Calculations on the etch step (*O)SiCl3 + HF(g) → *OH + SiCl3F(g) (HF breaking the last Si-O back bond; once the site has reacted with 2 HCl) on α-cristobalite SiO2(101) surface with a coverage of 4.9 Cl/nm² (1.63 nm² cell) with HSE06-D3(BJ)//r2SCAN+rVV10 with a ωB97M-V cluster correction (remark: r2SCAN+rVV10 missed its lab check on barriers) yield an energy barrier from the adsorbed reactants to the transition state of 0.91 eV, a transition-state energy relative to the separated reactants of 0.66 eV, an Ea,rev (from adsorbed products) of 1.03 eV and an overall Ea (max. rise from any state to a later one, incl. desorption) of 0.91 eV.

Calculations on the etch step (*Ge)GeH2Cl + HF(g) + H2O(g) → *GeH + GeH2ClF(g) + H2O(g) (HF breaking the last Ge-Ge back bond, with H2O as the proton's relay) on (111) surface of germanium with every outermost atom terminated by a single hydrogen atom (1.25 nm² cell) with HSE06-D3(BJ)//r2SCAN+rVV10 with a ωB97M-V cluster correction (remark: r2SCAN+rVV10 missed its lab check on barriers; a barrierless path may exist) yield an energy barrier from the adsorbed reactants to the transition state of 1.63 eV, a transition-state energy relative to the separated reactants of 0.93 eV and an Ea,rev (from adsorbed products) of 1.34 eV.

With r2SCAN+rVV10, we obtain for the reaction La-O + H2 → La-H + H-O of one molecule with one La-O bond in amorphous La2Si2O7 network (at one 2.43 Å bond picked as typical, with the attacked La bonded to 8 O, and the leaving O to 1 Si and 2 La at angles of 108° and 157° to the bond) (remark: barely checked against measurements; a learned potential made the glass; other bonds change too; probably about 0.2 eV too low, to judge by coupled cluster on molecules; the search is unsure in glasses with a metal; includes the molecule's move from another atom, where it may react more easily; the attacked bond doesn't fully break) a barrier height from the molecule's lowest-energy configuration adjacent to the bond of 1.50 eV.

Calculations on the etch step (*C)3Si• + PF5(g) → (*C)3SiF + PF4(g) (the dangling bond taking F from PF5) on H-terminated 4H-SiC(0001) (one H per surface Si atom) (0.98 nm² cell) with RPBE//r2SCAN+rVV10 (remark: r2SCAN+rVV10 missed its lab check on barriers; on the hexagonally stacked one of this polytype's two terraces; semilocal DFT tends to lower or remove radicals' barriers) yield an energy barrier from the adsorbed reactants to the transition state of 0.65 eV, a transition-state energy relative to the separated reactants of 0.72 eV, an Ea,rev (from adsorbed products) of 1.78 eV and an overall Ea (max. rise from any state to a later one, incl. desorption) of 0.72 eV.

Calculations on the reaction CH3* + H* → CH4(g) (recombinative desorption) at two bonded surface atoms (Ga-CH3 and N-H) on otherwise clean Al0.5Ga0.5N(10-10) surface (1.27 nm² cell) with rev-vdW-DF2//r2SCAN+rVV10 (remark: r2SCAN+rVV10 missed its lab check on barriers; one random arrangement of the alloy) yield a barrier height of 2.30 eV and an Ea,rev (from adsorbed products) of 1.04 eV.

With RPBE//r2SCAN+rVV10, we obtain for the reaction O-TaCl4* + H2O → O-TaCl3(OH)* + HCl (co-reactant's ligand exchange; following O-H* + TaCl5 → O-TaCl4* + HCl; the grafted Ta is bonded to two O of the surface) on monoclinic HfO2(-111) bearing 2.3 terminal OH and 2.3 bridging OH per nm² (hydroxylated) (1.31 nm² cell) (remark: r2SCAN+rVV10 missed its lab check on barriers; a higher saddle may lie on the way; the barrier may be largely the molecule's release from another site; the reference surface relaxed to a lower form; the saddle covers only part of the step; the surface rearranged as it relaxed) an Ea (from the adsorbed state) of 1.13 eV, a transition-state energy relative to the separated reactants of 0.27 eV and an overall Ea (max. rise from any state to a later state, incl. desorption) of 1.13 eV.

Calculations on the reaction Bi (adatom) + P (top layer) → Bi (top layer) + P (adatom) (an adatom's exchange into the top layer) on clean InP(110) (1.47 nm² cell) with r2SCAN+rVV10 (remark: not checked against measurements) yield a barrier height of 1.19 eV and an activation energy of the reverse reaction starting from an intermediate of 0.46 eV.

With ωB97M-V//r2SCAN+rVV10, we obtain for the reaction O-GaCl2* + H2O → O-GaCl(OH)* + HCl (co-reactant's ligand exchange; following O-H* + GaCl3 → O-GaCl2* + HCl; the grafted Ga is bonded to one O and one OH of the surface) on hexagonal wurtzite ZnO(0001) surface hydroxylated with 5.6 bridge-bonded OH per nm² (1.08 nm² cell) (remark: r2SCAN+rVV10 missed its lab check on barriers; the barrier may be largely the molecule's release from another site; the polar slab has an unscreened field; the products lie above the transition state; the reference surface relaxed to a lower form; the saddle covers only part of the step) an activation barrier from the adsorbed state of 1.44 eV and a transition-state energy relative to the separated reactants of 0.32 eV.